DFT results

At the rev-vdW-DF2 level, the reaction SiHCl2* → SiCl2* + H* on Si-terminated tetragonal MoSi2(112) (remark: this method missed its lab check) shows a forward activation barrier from the adsorbed reactant of 0.60 eV.

At the harmonic transition-state theory on rev-vdW-DF2 level, the dissociation of adsorbed CH3CH2CHC into adsorbed CH3CHCHC and H on Rh(211) (remark: this method missed its lab check on barriers) shows a log₁₀ of the forward rate constant kf (s⁻¹) at 200 °C of 11.9, a log₁₀ of the forward rate constant kf (s⁻¹) at 300 °C of 12.0, a log₁₀ of the forward rate constant kf (s⁻¹) at 400 °C of 12.1 and a log10 of the backward rate constant in site⁻¹ s⁻¹ at 300 °C and unit coverages of 7.0.

According to transition-state theory on r2SCAN+rVV10, the reaction Ru(tmm)(CO)3 → C7H5O3Ru* + H* (by C-H scission; Ru(tmm)(CO)3 = tricarbonyl(trimethylenemethane)ruthenium) at a full inhibitor layer of 3-hexyne (bound by hexyne → C6H9* + ½ H2; 3.3 per nm²), less one molecule per cell, on Mo (110), bare (10 Pa gas pressure, 1.54 nm² cell) (remark: not checked against measurements; an unconfirmed saddle; assumes that the H is carried off; with estimated vibrations) has a log10 of the net rate per site in s⁻¹ at 150 °C, ignoring competing reactions of -5.1, a log10 of the net rate per site in s⁻¹ at 250 °C, ignoring competing reactions of -1.6 and a log10 of the net rate per site in s⁻¹ at 350 °C, ignoring competing reactions of 0.5.

At the optB86b-vdW level, a 2 QL α-In2Se3 film (AcBbA BcCaB from bottom to top, four-coordinate sides face to face) (stacking listed bottom to top, anions in uppercase) (remark: not checked against measurements; a layer's own planes slip at some shifts, so it may keep its form only by symmetry; sensitive to the choice of valence shells) shows a distance from the top atomic plane of the lower layer to the bottom atomic plane of the upper layer of 3.034 angstrom.

At the CCSD(T)//ωB97X-D3(BJ) level, the gas-phase electron-impact dissociative ionization e + GeCl(NH2) → GeCl⁺ + NH2 + 2e (remark: not checked against measurements) shows a thermodynamic threshold energy at 0 K of 11.16 eV.

According to DFT-r2SCAN, the Σ55 (9-52)[11-2] symmetric tilt grain boundary in bcc Nb (remark: not checked against measurements) has a work of separation W_sep to relaxed, clean crystal surfaces of 3.63 J m⁻² and a work of cohesion of the perfect crystal across the grain-boundary planes of 4.87 J m⁻².

According to scalar-relativistic r2SCAN, an isolated neutral Cr–Ta atom pair (lowest electronic state found, interaction energy divided by the bare nuclear Coulomb repulsion) (remark: not checked against measurements; lacks spin-orbit coupling, which matters here) has a screening function χ at an internuclear separation of 1 Å of 0.00472, a screening function χ at an internuclear separation of 1.1 Å of 0.00300, a screening function χ at an internuclear separation of 1.2 Å of 0.00185, a screening function χ at an internuclear separation of 1.3 Å of 0.00108, a screening function χ at an internuclear separation of 1.4 Å of 0.000581 and a screening function χ at an internuclear separation of 1.5 Å of 0.000274.

At the r2SCAN+rVV10 level, antipolar orthorhombic (Pbca) Hf0.5Zr0.5O2 (clamped to the polar phase's (001) plane at -1% biaxial strain, in its own lowest orientation, one quasi-random Hf16Zr16O64 cell) (remark: not checked against measurements) shows an energy above the polar Pca2_1 film of -22.6 meV per formula unit.